Simulation summary

Within r2SCAN, Au3NiSc4 in P4/mmm is found to have an imaginary part of the interband dielectric function at 0.5 eV of 40, an imaginary part of the interband dielectric function at 0.75 eV of 18, an imaginary part of the interband dielectric function at 1 eV of 8.8, an imaginary part of the interband dielectric function at 1.25 eV of 5.3, an imaginary part of the interband dielectric function at 1.5 eV of 4.5 and an imaginary part of the interband dielectric function at 2 eV of 5.6.

Within r2SCAN, RhLa3Ca in Pm-3m is found to have an imaginary part of the interband dielectric function at 0.5 eV of 70, an imaginary part of the interband dielectric function at 0.75 eV of 55, an imaginary part of the interband dielectric function at 1 eV of 25, an imaginary part of the interband dielectric function at 1.25 eV of 22, an imaginary part of the interband dielectric function at 1.5 eV of 15 and an imaginary part of the interband dielectric function at 2 eV of 14.

PdIrAs in P4/nmm was studied in r2SCAN, where its imaginary part of the interband dielectric function at 0.5 eV equals 7.3, its imaginary part of the interband dielectric function at 0.75 eV equals 14, its imaginary part of the interband dielectric function at 1 eV equals 16, its imaginary part of the interband dielectric function at 1.25 eV equals 19, its imaginary part of the interband dielectric function at 1.5 eV equals 25 and its imaginary part of the interband dielectric function at 2 eV equals 31.

CuSnAs2 in I-42d was studied in r2SCAN, where its imaginary part of the interband dielectric function at 0.5 eV equals 13, its imaginary part of the interband dielectric function at 0.75 eV equals 9.7, its imaginary part of the interband dielectric function at 1 eV equals 23, its imaginary part of the interband dielectric function at 1.25 eV equals 12, its imaginary part of the interband dielectric function at 1.5 eV equals 6.7 and its imaginary part of the interband dielectric function at 2 eV equals 6.6.

Within r2SCAN, InAuEu in Pnma is found to have an imaginary part of the interband dielectric function at 0.5 eV of 79, an imaginary part of the interband dielectric function at 0.75 eV of 53, an imaginary part of the interband dielectric function at 1 eV of 42, an imaginary part of the interband dielectric function at 1.25 eV of 29, an imaginary part of the interband dielectric function at 1.5 eV of 20 and an imaginary part of the interband dielectric function at 2 eV of 15.

Within r2SCAN, Sc6C2AsS3 in C2/m is found to have an imaginary part of the interband dielectric function at 0.5 eV of 3.0, an imaginary part of the interband dielectric function at 0.75 eV of 0.66, an imaginary part of the interband dielectric function at 1 eV of 0.73, an imaginary part of the interband dielectric function at 1.25 eV of 1.0, an imaginary part of the interband dielectric function at 1.5 eV of 1.2 and an imaginary part of the interband dielectric function at 2 eV of 7.9.

IrFe2Si in F-43m was studied in r2SCAN, where its imaginary part of the interband dielectric function at 3 eV equals 10 and its imaginary part of the interband dielectric function at 5 eV equals 9.8.

ErV2Ga4 in I4/mmm was studied in r2SCAN, where its imaginary part of the interband dielectric function at 3 eV equals 15 and its imaginary part of the interband dielectric function at 5 eV equals 13.

Within r2SCAN, TlYb2 in Pnma is found to have an imaginary part of the interband dielectric function at 0.5 eV of 53, an imaginary part of the interband dielectric function at 0.75 eV of 31, an imaginary part of the interband dielectric function at 1 eV of 29, an imaginary part of the interband dielectric function at 1.25 eV of 28, an imaginary part of the interband dielectric function at 1.5 eV of 23 and an imaginary part of the interband dielectric function at 2 eV of 19.

SrZn2Si2 in I4/mmm was studied in r2SCAN, where its imaginary part of the interband dielectric function at 0.5 eV equals 8.8, its imaginary part of the interband dielectric function at 0.75 eV equals 6.0, its imaginary part of the interband dielectric function at 1 eV equals 6.8, its imaginary part of the interband dielectric function at 1.25 eV equals 8.8, its imaginary part of the interband dielectric function at 1.5 eV equals 13 and its imaginary part of the interband dielectric function at 2 eV equals 23.

Al2IrV in Fm-3m was studied in r2SCAN, where its imaginary part of the interband dielectric function at 3 eV equals 12 and its imaginary part of the interband dielectric function at 5 eV equals 10.

Zn2Pd3La2 in C2/m was studied in r2SCAN, where its imaginary part of the interband dielectric function at 0.5 eV equals 66, its imaginary part of the interband dielectric function at 0.75 eV equals 46, its imaginary part of the interband dielectric function at 1 eV equals 41, its imaginary part of the interband dielectric function at 1.25 eV equals 30, its imaginary part of the interband dielectric function at 1.5 eV equals 20 and its imaginary part of the interband dielectric function at 2 eV equals 13.

Ni2Zr3Sc2 in C2/m was studied in r2SCAN, where its imaginary part of the interband dielectric function at 3 eV equals 13 and its imaginary part of the interband dielectric function at 5 eV equals 7.4.

Within r2SCAN, In2Rh3Se2 in R-3m is found to have an imaginary part of the interband dielectric function at 0.5 eV of 12, an imaginary part of the interband dielectric function at 0.75 eV of 13, an imaginary part of the interband dielectric function at 1 eV of 25, an imaginary part of the interband dielectric function at 1.25 eV of 26, an imaginary part of the interband dielectric function at 1.5 eV of 27 and an imaginary part of the interband dielectric function at 2 eV of 14.

InAg6Sr12 in Im-3 was studied in r2SCAN, where its imaginary part of the interband dielectric function at 3 eV equals 4.8 and its imaginary part of the interband dielectric function at 5 eV equals 2.3.

AlAu3Cu2 in Cmmm was studied in r2SCAN, where its imaginary part of the interband dielectric function at 0.5 eV equals 113, its imaginary part of the interband dielectric function at 0.75 eV equals 41, its imaginary part of the interband dielectric function at 1 eV equals 17, its imaginary part of the interband dielectric function at 1.25 eV equals 8.7, its imaginary part of the interband dielectric function at 1.5 eV equals 5.4 and its imaginary part of the interband dielectric function at 2 eV equals 4.9.

SrNi4As2 in Cmmm was studied in r2SCAN, where its imaginary part of the interband dielectric function at 0.5 eV equals 45, its imaginary part of the interband dielectric function at 0.75 eV equals 34, its imaginary part of the interband dielectric function at 1 eV equals 27, its imaginary part of the interband dielectric function at 1.25 eV equals 23, its imaginary part of the interband dielectric function at 1.5 eV equals 19 and its imaginary part of the interband dielectric function at 2 eV equals 15.

Within r2SCAN+rVV10, Ge4P3 in R-3m is found to have an imaginary part of the interband dielectric function at 3 eV of 19 and an imaginary part of the interband dielectric function at 5 eV of 5.2.

Within r2SCAN, Zr6OS in R-3 is found to have an imaginary part of the interband dielectric function at 3 eV of 15 and an imaginary part of the interband dielectric function at 5 eV of 7.4.

Within r2SCAN, TiNbNiAu in P4mm is found to have an imaginary part of the interband dielectric function at 3 eV of 20 and an imaginary part of the interband dielectric function at 5 eV of 8.6.

Rh2PdPt in P4mm was studied in r2SCAN, where its imaginary part of the interband dielectric function at 3 eV equals 12 and its imaginary part of the interband dielectric function at 5 eV equals 4.0.

Within r2SCAN, Al2GaTi2 in P4/m is found to have an imaginary part of the interband dielectric function at 3 eV of 15 and an imaginary part of the interband dielectric function at 5 eV of 13.

Within r2SCAN, Sr2AuSi in P21/m is found to have an imaginary part of the interband dielectric function at 3 eV of 8.2 and an imaginary part of the interband dielectric function at 5 eV of 4.6.

Zn3Pd9La in C2/m was studied in r2SCAN, where its imaginary part of the interband dielectric function at 0.5 eV equals 76, its imaginary part of the interband dielectric function at 0.75 eV equals 45, its imaginary part of the interband dielectric function at 1 eV equals 31, its imaginary part of the interband dielectric function at 1.25 eV equals 26, its imaginary part of the interband dielectric function at 1.5 eV equals 25 and its imaginary part of the interband dielectric function at 2 eV equals 18.